Simulation summary

Q: What does PBEsol (partly with r2SCAN force constants) + T-matrix and Boltzmann transport give for As on In's site in ZnInGaO4 (R3m) (ordered model, charge +2, no free-carrier scattering, 1e20 defects/cm³) (remark: the same calculation in r2SCAN missed its lab check on dopants that give free carriers; the defect's scattering is probably a little low; the real, disordered material conducts heat much less well)?
A: The average inverse phonon lifetime due to defects at 0.5 THz is 0.026 ns⁻¹, the average inverse phonon lifetime due to defects at 1 THz is 0.37 ns⁻¹, the average inverse phonon lifetime due to defects at 1.5 THz is 1.8 ns⁻¹ and the average inverse phonon lifetime due to defects at 2 THz is 6.7 ns⁻¹.